[DFT-r2SCAN] Re3Ga intermetallic in Fm-3m (remark: without LO-TO splitting): top zone-centre optical mode = 203 1/cm